Calculated properties

Calculations on Y6AuTe3Se2 (C2/m) with r²SCAN+rVV10 yield an absorption of a small sphere in water (400 to 700 nm) of 21 μm²/μm³ and an absorption of a small sphere in water (700 to 1350 nm) of 10 μm²/μm³.

With r2SCAN, we obtain for MgRhIn5 (P4/mmm) an absorption of a small sphere in water (400 to 700 nm) of 12 μm²/μm³ and an absorption of a small sphere in water (700 to 1350 nm) of 2.5 μm²/μm³.

Calculations on Ti3Cu4 (I4/mmm) with r2SCAN yield an absorption of a small sphere in water (400 to 700 nm) of 14 μm²/μm³ and an absorption of a small sphere in water (700 to 1350 nm) of 3.8 μm²/μm³.

Calculations on Cu3Zn7 (C2/m) with r2SCAN yield an absorption of a small sphere in water (400 to 700 nm) of 12 μm²/μm³ and an absorption of a small sphere in water (700 to 1350 nm) of 2.9 μm²/μm³.

Calculations on Ag2TeSe4 (Pbam) with r²SCAN+rVV10 yield an absorption of a small sphere in water (400 to 700 nm) of 21 μm²/μm³ and an absorption of a small sphere in water (700 to 1350 nm) of 6.6 μm²/μm³.

With r2SCAN, we obtain for YRh2Ge (P63/mmc) an absorption of a small sphere in water (400 to 700 nm) of 18 μm²/μm³ and an absorption of a small sphere in water (700 to 1350 nm) of 3.5 μm²/μm³.

With r2SCAN, we obtain for Zr3Be2B4 (C2/m) an absorption of a small sphere in water (400 to 700 nm) of 16 μm²/μm³ and an absorption of a small sphere in water (700 to 1350 nm) of 9.0 μm²/μm³.

With r2SCAN, we obtain for Ca3Rh4Si4 (I-43m) an absorption of a small sphere in water (400 to 700 nm) of 22 μm²/μm³ and an absorption of a small sphere in water (700 to 1350 nm) of 7.8 μm²/μm³.

Calculations on ZrSi2-type LuGe2 with r2SCAN yield an absorption of a small sphere in water (400 to 700 nm) of 19 μm²/μm³ and an absorption of a small sphere in water (700 to 1350 nm) of 4.9 μm²/μm³.

With r2SCAN, we obtain for Ag5In (C2/m) an absorption of a small sphere in water (400 to 700 nm) of 25 μm²/μm³ and an absorption of a small sphere in water (700 to 1350 nm) of 1.2 μm²/μm³.

With r2SCAN, we obtain for CaPtZn (Cmcm) an absorption of a small sphere in water (400 to 700 nm) of 26 μm²/μm³ and an absorption of a small sphere in water (700 to 1350 nm) of 4.5 μm²/μm³.

With r2SCAN, we obtain for Sr2GaTcO6 (Fm-3m) an absorption of a small sphere in water (400 to 700 nm) of 1.5 μm²/μm³ and an absorption of a small sphere in water (700 to 1350 nm) of 1.4 μm²/μm³.